DFT results

LaRu$_{2}$GeP (I4mm) was studied in r2SCAN, where its unit-cell edge length a equals 4.178 Å and its c-axis lattice parameter equals 10.27 Å.
La$_{2}$Ni$_{3}$Ge (P$\bar{6}$m2) was studied in r2SCAN, where its formation energy equals -0.5 eV/atom.
Ir$_{4}$CuGa$_{3}$ (I4/mmm) was studied in r2SCAN, where its density of states within about 0.2 eV of the Fermi energy equals 0.290 states/eV per atom.
Within LDA, CsNaMgO$_{2}$(110) surface (C2/c) (10.0 Å thick film) is found to have a calculated E$_{gap}$ of 1.6 eV.
YSc$_{2}$Al$_{3}$N$_{6}$ (P$\bar{3}$m1) was studied in HSE06, where its calculated largest gap near E$_{F}$ equals 0.951 eV and its calculated E$_{LUMO}$ − E$_{HOMO}$ equals 0.951 eV.
Ta at the Sr position (Ta$_{\mathrm{Sr}}$) in SrLaCu$_{2}$As$_{2}$ (P$\bar{3}$m1) (on 1 of 4 sublattice sites) was studied in HSE06, where its substitution energy E$_{sub}$ equals 4.9 eV.
Within r2SCAN+D3(BJ)-ATM, Zn at the Pd position (Zn$_{\mathrm{Pd}}$) in ScPd$_{2}$Cu (P4/mmm) (on 1 of 16 sublattice sites) is found to have a density of states within about 0.4 eV of the Fermi energy of 0.454 states/eV per atom.
Within r2SCAN, Th$_{2}$Tl$_{2}$Au$_{2}$Se$_{5}$S (Amm2) (remark: doubtful: it includes the strain energy of another functional's geometry) is found to have a formation energy of -1.2 eV/atom.
Within HSE06, a neutral vacant Cl site (Va$_{\mathrm{Cl}}$) in Rb$_{2}$PdF$_{2}$Cl$_{2}$ (Pmm2) (28-atom supercell, elemental reference states) (remark: doubtful: it includes the strain energy of another functional's geometry) is found to have a defect formation energy of 2.2 eV.
HfScMn$_{4}$Al$_{8}$ (P4/mmm) was studied in PBEsol, where its formation energy equals -0.3 eV/atom.
Te at the Ge position (Te$_{\mathrm{Ge}}$) in orthorhombic CuGeO$_{3}$ (Pmma) (on 1 of 6 sublattice sites) was studied in HSE06 (remark: not the ground state; doubtful: it includes the strain energy of another functional's geometry), where its substitution energy E$_{sub}$ equals 4.0 eV.
Neutral N at an interstitial site (N$_{\mathrm{i}}$) in MgSc$_{2}$Zn (P4mm) (32-atom supercell, elemental reference states) was studied in HSE06 (remark: doubtful: it includes the strain energy of another functional's geometry), where its defect formation energy equals -3.4 eV.
Within r2SCAN, a neutral vacant Sc site (Va$_{\mathrm{Sc}}$) (next to 1 Rh, 3 Sc and 12 Zn) in Sc$_{3}$RhZn$_{8}$ (Cm) (36-atom supercell, elemental reference states) is found to have a defect formation energy of 2.2 eV.
BaO$_{3}$(010) surface (Aea2) (3.6 Å thick film) was studied in HSE06, where its calculated lowest direct band-gap energy E$_{dir}$ equals 3.773 eV.
Within LDA, Nb$_{2}$MnPd(110) surface (P4/mmm) (8.1 Å thick film) (remark: doubtful: it includes the strain energy of another functional's geometry) is found to have a surface energy σ of 2.4 J m-2.
Within r2SCAN, Sr$_{4}$Ag(001) surface (I4/m) (4.0 Å thick film) is found to have a surface energy σ of 0.5 J m-2.